Calculated properties

Hf4AlGe7 [C2], neutral Ge on the Al site, calculated in a cell of 48 atoms; PBEsol; near-Fermi-level density of states (DOS, window half-width ≈ 0.4 eV): 0.228 states/eV per atom
Ge2BiGaTe5 [R3m], Al substituting for Ge (site 1 of 2), 12.5% Al; rVV10; near-Fermi-level density of states (DOS, window half-width ≈ 0.4 eV): 0.364 states/eV per atom
Hf2AsP [R-3m]; SOGGA; near-Fermi-level density of states (DOS, window half-width ≈ 0.4 eV): 0.387 states/eV per atom
Cu3Sn [P63/mmc], Ta-on-Sn substitution, site fraction 1/6; LDA; near-Fermi-level density of states (DOS, window half-width ≈ 0.4 eV): 0.323 states/eV per atom
Pt2Sn3 [P63/mmc], Ru substituting for Sn (10-fold site), 5.56% Ru; PBEsol; near-Fermi-level density of states (DOS, window half-width ≈ 0.4 eV): 0.427 states/eV per atom
Si11C [P-4m2], neutral C vacancy, calculated in a cell of 48 atoms; GFN1-xTB (tight binding); near-Fermi-level density of states (DOS, window half-width ≈ 0.4 eV): 0.136 states/eV per atom
orthorhombic tungsten diphosphide, Au-on-W substitution, site fraction 1/12; r2SCAN; near-Fermi-level density of states (DOS, window half-width ≈ 0.4 eV): 0.210 states/eV per atom
AuGeAs2 [I-42d], Ag-on-Au substitution, site fraction 1/8; MS-B86bl; near-Fermi-level density of states (DOS, window half-width ≈ 0.4 eV): 0.408 states/eV per atom